Simulation summary

crystal & case & theory & remark & O K-edge XAS peak position (5th of 5 peaks) [eV] \\
\hline
non-crystalline In-Zn oxide of metal composition In:Zn = 2:1 & O atom (neighbours Zn at 1.95 Å (which has 4 O), In at 2.09 Å (6 O), In at 2.11 Å (6 O)), defect-free quenched configuration #2, spectral broadening 1 eV, measured ZnO peak used as the energy calibration standard & LAK with a full core hole on r2SCAN geometries & such values missed their lab check; a learned potential made the glass & 545.4 \\